Calculated properties

a pair of neutral Cd and In atoms in vacuum (lowest-lying state found, unrestricted orbitals) was studied in scalar-relativistic r2SCAN, where its number of spin-up minus spin-down electrons with the atoms 0.9 Å apart equals 1, its number of spin-up minus spin-down electrons with the atoms 1 Å apart equals 1, its number of spin-up minus spin-down electrons with the atoms 1.1 Å apart equals 1, its number of spin-up minus spin-down electrons with the atoms 1.2 Å apart equals 3, its number of spin-up minus spin-down electrons with the atoms 1.3 Å apart equals 3 and its number of spin-up minus spin-down electrons with the atoms 1.4 Å apart equals 3.
an isolated pair of neutral Na and Ga atoms (lowest electronic state found, spin-unrestricted) was studied in scalar-relativistic r2SCAN, where its number of spin-up minus spin-down electrons with the atoms 1.6 Å apart equals 2, its number of spin-up minus spin-down electrons with the atoms 1.8 Å apart equals 2, its number of spin-up minus spin-down electrons with the atoms 2 Å apart equals 2, its number of spin-up minus spin-down electrons with the atoms 2.2 Å apart equals 2, its number of spin-up minus spin-down electrons with the atoms 2.4 Å apart equals 2 and its number of spin-up minus spin-down electrons with the atoms 2.6 Å apart equals 2.
a pair of neutral H and C atoms in vacuum (lowest-lying state found, unrestricted orbitals) was studied in scalar-relativistic r2SCAN, where its number of spin-up minus spin-down electrons with the atoms 0.05 Å apart equals 3, its number of spin-up minus spin-down electrons with the atoms 0.07 Å apart equals 3, its number of spin-up minus spin-down electrons with the atoms 0.1 Å apart equals 3, its number of spin-up minus spin-down electrons with the atoms 0.125 Å apart equals 3, its number of spin-up minus spin-down electrons with the atoms 0.15 Å apart equals 3 and its number of spin-up minus spin-down electrons with the atoms 0.2 Å apart equals 3.
Within scalar-relativistic CCSD(T), an isolated pair of neutral Si and Hf atoms (lowest electronic state found, spin-unrestricted) (remark: less sure, as one determinant describes the pair poorly; unlike r2SCAN's) is found to have a number of spin-up minus spin-down electrons with the atoms 1.6 Å apart of 0.00.